Crystal  Space group  Case  Theory  Remark  Result
Ge1 N1 Ti2  P63/mmc  -  SCAN  doubtful: it includes the strain energy of another functional's geometry  ΔE_f -1.35 eV per atom
I1 O6 Pb1 Sc1  P312  neutral Sc self-interstitial, 27-atom cell  r²SCAN  -  largest host-atom relaxation distance 0.462 angstrom